Computed values

amorphous Al$_{2}$O$_{3}$ substrate (OH density 7.2/nm²) after the Ru(EtCp)2 precursor chemisorbs on O-H* and loses one ligand as EtCpH to leave O-Ru(EtCp)*, reaction Ru(EtCp)* + H2 → RuH(EtCp)* + H* (with that H on an atom that held the fragment), 1.11 nm² supercell, gas pressure 10 Pa by transition-state theory on ωB97M-V//r2SCAN+rVV10 (remark: not checked against measurements; one patch of a glass that a learned potential made; the slab has a lower form) → log10 of the reverse rate constant in s⁻¹ (250 °C) 6.8
atomic P on the Si-terminated MnP-type RhSi(011) surface, axes b < a < c, 1.3 P atoms/nm², most stable site by rev-vdW-DF2 (remark: this method missed its lab check on pure metals) → adsorption energy (P taken from gaseous PH3 minus 3/2 H2, negative if exothermic) -0.94 eV
clean Cu(111) surface, reaction HfI4 → HfI3* + I* at a full inhibitor layer of butanethiol (bound by BuSH → C4H9S* + ½ H2; 6.1 per nm²), simulation cell cross-section 1.48 nm² by rev-vdW-DF2//r2SCAN+rVV10 (remark: not checked against measurements; a higher saddle may lie on the way; an inhibitor lifts off the surface, over an unknown barrier; an unconfirmed saddle; includes a rearrangement of the surface; the inhibitors move aside, over an unknown barrier) → transition-state energy (relative to the separated reactants) 1.67 eV, activation barrier (from the adsorbed state) 2.05 eV, shift of the transition-state energy by the inhibitor (inhibited less uninhibited surface, each at its best site) 3.65 eV
an isolated pair of neutral V and Lu atoms, lowest electronic state found by scalar-relativistic r2SCAN → energy of the next electron configuration found above the lowest (0.45 Å apart) 0.99 eV, energy of the next electron configuration found above the lowest (0.5 Å apart) 0.89 eV, energy of the next electron configuration found above the lowest (0.7 Å apart) 0.37 eV, energy of the next electron configuration found above the lowest (0.8 Å apart) 0.73 eV, energy of the next electron configuration found above the lowest (0.9 Å apart) 0.94 eV, energy of the next electron configuration found above the lowest (1 Å apart) 0.98 eV
product complex of the gas-phase protolysis Rh(acac)3 + HCl → Rh(acac)2Cl + Hacac, singlet; Hacac: acetylacetone (enol), acac: acetylacetonate by ωB97M-V//ωB97X-D3(BJ) (remark: not checked against measurements) → enthalpy at 298 K relative to the separated reactants -32.2 kJ/mol
single gas-phase pair of neutral Mo and I atoms, energies in the center-of-mass system, classical scattering by the repulsive branch of the lowest state identified by scalar-relativistic Hartree-Fock (remark: not checked against measurements) → momentum-transfer cross section (at 100 eV) 5.85 Å², momentum-transfer cross section (at 300 eV) 3.62 Å², momentum-transfer cross section (at 1000 eV) 1.95 Å², momentum-transfer cross section (at 3000 eV) 1.05 Å²
non-crystalline SiO$_{2}$ with 4.1 surface OH groups per square nanometer, Hf(NO3)4 adsorbed on a full inhibitor layer of acetic acid (bound by AcOH + OH* → C2H3O2* + H2O; 3.4 per nm²), 1.45 nm² supercell, gas pressure 10 Pa by transition-state theory on optB88-vdW//r2SCAN+rVV10 (remark: not checked against measurements; one patch of a glass that a learned potential made; the slab has a lower form; with estimated vibrations) → log10 of the equilibrium fractional coverage by the intact molecule, ignoring reactions (250 °C) -1.5
Ir(CH$_{2}$CHCH$_{2}$)$_{2}$(CH$_{2}$CHCH) adsorbate on Ir(111) by r2SCAN+rVV10//rev-vdW-DF2 (remark: the same calculation in rev-vdW-DF2 missed its lab check) → formation energy (against Ir(s), CH4(g) and H2(g)) 7.62 eV
loss of one H atom from adsorbed SiH$_{2}$Br$_{2}$ to the surface, forming SiHBr$_{2}$* and H*, on Si-terminated TiSi$_{2}$ (C54) (111) by RPBE//rev-vdW-DF2 (remark: no saddle, as the path falls straight to the products; the top lies below the separated reactants or products) → energy of the proposed path's top relative to the gas-phase reactant 0.19 eV
single gas-phase pair of neutral He and Sc atoms, head-on impact, CM-frame energies, lowest electronic state obtained by scalar-relativistic Hartree-Fock (remark: not checked against measurements) → distance of closest approach (at 1 eV) 1.869 Å, distance of closest approach (at 3 eV) 1.465 Å, distance of closest approach (at 10 eV) 1.143 Å, distance of closest approach (at 30 eV) 0.850 Å, distance of closest approach (at 100 eV) 0.555 Å, distance of closest approach (at 300 eV) 0.3677 Å
p(2×2) asymmetric-dimer reconstruction of clean Si(100), Si atom (in Cl2HSi; bonded to H and 2 Cl, and to Si of the surface) of reacted SiHCl3 (split into Cl2HSi (on Si) and Cl (on Si)), areal coverage of 0.85 per square nanometer by HSE06 ΔSCF on r2SCAN+rVV10 geometries (remark: its lab check passed, but had no case like this; other products may be lower) → core-level Si 2p3/2 binding energy (from the vacuum level of the adsorbate-free surface, calibrated to one measured line) 106.82 eV, core-level Si 2p3/2 binding-energy shift (relative to the substrate's own line) 2.52 eV
gas-phase dissociative electron attachment e⁻ + PhCOOH → Ph + HOCO⁻, parent molecule: benzoic acid by CCSD(T)//ωB97X-D3(BJ) (remark: not checked against measurements) → thermochemical threshold energy at 0 K 3.14 eV
amorphous Si$_{3}$N$_{4}$ surface terminated with 4.3 NH$_{2}$ and 4.3 NH per nm², etch step (*N)3Si(NH2) + HF(g) → (*N)2SiF(NH2) + *NH (HF breaking the Si-N back bond), at the silicon atom originally bound to nitrogen at 1.73, 1.73, 1.79 and 1.79 Å, with the 1.79 Å bond being cleaved, 1.16 nm² slab model by r2SCAN+rVV10 (remark: this method missed its lab check on barriers; its edge-sharing tetrahedra may be unusually reactive; one patch of a glass that a learned potential made; one site of one small amorphous model; the surface is metastable, as it has a lower form) → activation barrier (from the adsorbed state) 0.64 eV, transition-state energy (relative to the separated reactants) -0.12 eV, reverse barrier 1.70 eV
the gas-phase addition MoO2Br2 + SiH4 → MoH(O)(SiH3O)Br2 by transition-state theory with Eckart tunneling on CCSD(T)//ωB97X-D3(BJ) (remark: not checked against measurements; may be far slower at low pressure; its basis overbinds saddles with such heavy atoms, so the barrier is probably too low) → log10 of the rate constant in cm³ molecule⁻¹ s⁻¹ (100 °C, high-pressure limit) -26.5, log10 of the rate constant in cm³ molecule⁻¹ s⁻¹ (200 °C, high-pressure limit) -23.7, log10 of the rate constant in cm³ molecule⁻¹ s⁻¹ (300 °C, high-pressure limit) -21.8, log10 of the rate constant in cm³ molecule⁻¹ s⁻¹ (400 °C, high-pressure limit) -20.5
gas-phase dissociative ionization e⁻ + ZnEt2(OMe2) → ZnEt2 + Me2O⁺ + 2 e⁻ by PBE0-D3(BJ)//ωB97X-D3(BJ) (remark: not checked against measurements) → thermochemical threshold energy at 0 K 9.84 eV
a free-standing (001) film of 8 cation layers cut from tetragonal (P42/nmc) ZrO2, indexed on a 3.6 × 3.6 × 5.2 Å cell, bare by one-shot HSE06 on r2SCAN+rVV10 orbitals and geometries (remark: this method missed its lab check; the k-mesh can miss a band edge) → ionisation energy (from the bulk band edge, mean of both faces) 8.87 eV